Computed values

Mg-Sc-Pd compound Mg2ScPd (No. 216), (110)-oriented surface, 9.4 Å film | v2-sregTM | mean density of states in a window of roughly ±0.2 eV centred on E_F 0.816 states/eV per atom
TiPdNiSn (F-43m), (110) surface, 8.8 Å film | r²SCAN+rVV10 | mean density of states in a window of roughly ±0.2 eV centred on E_F 0.811 states/eV per atom
HfTaV2S8 (hafnium tantalum vanadium sulfide) (No. 10), 2D slab, 1 layer | rev-vdW-DF2 | mean density of states in a window of roughly ±0.2 eV centred on E_F 0.516 states/eV per atom | spin polarization around the Fermi energy 45.51 % | maximum local spin moment 1.109 μB
La4AgAl (P4/mmm), (101) surface, 10.9 Å film | r2SCAN meta-GGA | mean density of states in a window of roughly ±0.2 eV centred on E_F 1.123 states/eV per atom
Ta-Nb-Ru compound Ta2Nb2Ru (No. 139), (110)-oriented surface, 6.8 Å film | r2SCAN meta-GGA | mean density of states in a window of roughly ±0.2 eV centred on E_F 0.863 states/eV per atom
Ta-Rh-Pt compound Ta6RhPt5 (No. 71), (001)-oriented surface, 11.8 Å film | DFT (PBEsol) | mean density of states in a window of roughly ±0.2 eV centred on E_F 0.838 states/eV per atom
Ti-Rh-Al compound TiRh2Al3 (No. 123), (110)-oriented surface, 4.2 Å film | SOGGA | mean density of states in a window of roughly ±0.2 eV centred on E_F 0.803 states/eV per atom
Fe-Co compound Fe4Co (No. 69), (001)-oriented surface, 9.9 Å film | HSE06 hybrid DFT | mean density of states in a window of roughly ±0.2 eV centred on E_F 0.450 states/eV per atom | spin polarization around the Fermi energy -49.79 % | maximum local spin moment 3.116 μB
Fe(0001) surface (No. 166), 13.5 Å film | HSE06 hybrid DFT | mean density of states in a window of roughly ±0.2 eV centred on E_F 0.784 states/eV per atom
NbPd (C2/m) | r2SCAN meta-GGA | mean density of states in a window of roughly ±0.2 eV centred on E_F 0.714 states/eV per atom | average v_F 4.270 10⁵ m/s
Ru-Ir compound RuIr3 (No. 123), (110)-oriented surface, 7.6 Å film | mBEEF | mean density of states in a window of roughly ±0.2 eV centred on E_F 1.420 states/eV per atom
MgHfZn (P4/nmm) | optB88-vdW | mean density of states in a window of roughly ±0.2 eV centred on E_F 0.533 states/eV per atom
MgLa2N2 (magnesium lanthanum nitride) (No. 139), (101)-oriented surface, 10.8 Å film | MS0 | mean density of states in a window of roughly ±0.2 eV centred on E_F 0.459 states/eV per atom
MoMnGaC (P-3m1), (11-20) surface, 4.4 Å film | DFT (PBEsol) | mean density of states in a window of roughly ±0.2 eV centred on E_F 0.631 states/eV per atom | spin polarization around the Fermi energy 0.23 % | maximum local spin moment 2.469 μB
Ru-Rh-Pd compound RuRh2Pd (No. 166), (11-20)-oriented surface, 8.0 Å film | r²SCAN+SOC | mean density of states in a window of roughly ±0.2 eV centred on E_F 1.281 states/eV per atom
Ir-In-Al compound Ir3InAl2 (No. 123) | MS1 | mean density of states in a window of roughly ±0.2 eV centred on E_F 0.280 states/eV per atom